r²SCAN run on melt-quenched amorphous InGaZnO₄ (quench rate 3 K/ps), O atom (bonded to 1 Ga and 3 Zn; 3.28 Å from the defect) at an O vacancy (charge +2; the missing O was bonded to 2 In, 1 Ga and 1 Zn; nearest metals In at 2.3 Å, Zn at 2.4 Å, In at 2.4 Å, Ga at 2.7 Å and Zn at 3.2 Å) (remark: not checked against measurements; a learned potential made the glass; without the cell's charged background, about 0.2 eV higher per unit of positive charge; with the core hole its sign may differ) finished: ΔEB(O 1s, initial state) with respect to the pristine-film O average = 0.71 eV, ΔEB(O 1s, initial state) with respect to the same site in the defect-free cell = 0.53 eV